DFT results

Within HSE12s, Rb2CrCl4 (I4/mmm) (remark: doubtful) is found to have a calculated bandgap energy of 1.81 eV.

Ti2ZnAl3 (P2/m, No. 10) was studied in hybrid DFT (HSE06), where its calculated bandgap energy equals 0.00 eV.

Within vdW-DF2, the (010) surface of Au4ZnGe (Fddd) (8.9 Å film) is found to have a N(E) within ~0.2 eV of EF of 0.383 states/eV per atom.

Within CHGNet 0.3.0 (machine-learned potential), VPt3(0001) (P6_3/mmc, No. 194) (film 6.7 angstroms in thickness) is found to have a specific surface energy of 0.94 J m-2.

The point defect Ge_{As} (site 3 of 5) in In4Ga2PAs5 (Pmm2, No. 25) (1 out of 10) was studied in DFT (r2SCAN), where its unit-cell edge length a equals 4.143 angstrom, its lattice parameter b equals 4.155 angstrom, its unit-cell edge length c equals 18.16 angstrom, its mean dopant-site bond length (CN = 4) equals 2.616 angstrom and its atomic volume change ΔΩ/Ω0 equals 0.071 %.

TlAlPo2(100) (I4/mcm, No. 140) (film 8.6 angstroms in thickness) was studied in hybrid DFT (HSE06), where its specific surface energy equals 0.12 J m-2.

AuAsO4 (I-4, No. 82) was studied in hybrid DFT (HSE06), where its volume per atom equals 13.9 Å3/atom.

TiMo2RuN4 (P-3m1) was studied in PET-MAD-S 1.6 (machine-learned potential) (remark: doubtful: the cell is unstable against strain in DFT), where its second-order elastic constant C44 equals 157.2 GPa, its ν_VRH equals 0.286, its polycrystalline longitudinal sound velocity equals 7.253 km s⁻¹, its speed of sound (shear waves, polycrystal) equals 3.972 km s⁻¹ and its Debye temperature from elastic wave velocities equals 615.8 K.

V5Cr4Zn(101) (P4/mmm, No. 123) (film 11.4 angstroms in thickness) was studied in HSE12s (remark: doubtful: it includes the strain energy of another functional's geometry), where its specific surface energy equals 2.98 J m-2.

RuPt5(110) (P4/mmm, No. 123) (film 3.9 angstroms in thickness) was studied in DFT (r2SCAN) (remark: doubtful), where its N(E) within ~0.2 eV of EF equals 1.365 states/eV per atom.

Within DFT (r2SCAN), a (110) film of Zr2NbIn (about 12 Å thick, with Al for the outermost In) is found to have a workfunction of 4.19 eV.

Within DFT-PBEsol, B2 RhZn(110) (film 18.9 angstroms in thickness) is found to have a specific surface energy of 2.01 J m-2.